Computed values

DFT (r2SCAN) predicts that Mg segregated at the fcc Ir Σ5 (210)[001] symmetric tilt GB (occupying Ir lattice sites, 3.03 solutes per nm²) has a shortest Mg-Ir distance of 2.83 Å, a Bader charge of the Mg solute of 1.65 e and an expansion normal to the boundary, relative to the clean one of 0.08 Å.